With DFT-HSE06, we obtain for ordered Fe₃Al₁.₅In₀.₅Si₃ (space group P1, #1) a mass per unit volume of 5.966 g/cm^3, a mean nearest-neighbour distance of 2.283 Å, an a-axis length of 4.546 Å, a unit-cell edge length b of 6.325 Å, a c of 7.500 Å and an average distance d_avg from Al to the 13 nearest atoms of 2.691 Å. With DFT-r2SCAN, we obtain for the Co-Ag-Al compound Co₂Ag₅Al (space group P4mm, #99) a mass per unit volume of 9.266 g/cm^3, a mean nearest-neighbour distance of 2.679 Å, an a-axis length of 2.849 Å, a c of 15.11 Å and an average distance d_avg from Ag to the 12 nearest atoms of 2.850 Å.